r2SCAN run on PtFeMn6 (space group P4/mmm, No. 123) finished: permittivity at 633 nm (ε1) = 3.9, permittivity at 633 nm (ε2) = 21
r2SCAN run on Y4LaS5 (space group Immm, No. 71) finished: permittivity at 633 nm (ε1) = -6.2, permittivity at 633 nm (ε2) = 2.1
r2SCAN run on Ga4AuRh3La2 (space group P-4m2, No. 115) finished: permittivity at 633 nm (ε1) = -1.2, permittivity at 633 nm (ε2) = 17
r2SCAN run on Rh3ScB2 (space group P6/mmm, No. 191) finished: permittivity at 633 nm (ε1) = -0.16, permittivity at 633 nm (ε2) = 18
r2SCAN run on Pd2PbO4 (space group I41/a, No. 88) finished: permittivity at 633 nm (ε1) = 7.5, permittivity at 633 nm (ε2) = 13
r2SCAN run on Ti4C2As (space group Cmcm, No. 63) finished: permittivity at 633 nm (ε1) = 4.9, permittivity at 633 nm (ε2) = 15
r2SCAN run on Sc6Ge2PTe3 (space group C2/m, No. 12) finished: permittivity at 633 nm (ε1) = 5.6, permittivity at 633 nm (ε2) = 15
r2SCAN run on InAg5Sc6 (space group Cmmm, No. 65) finished: permittivity at 633 nm (ε1) = -0.75, permittivity at 633 nm (ε2) = 9.2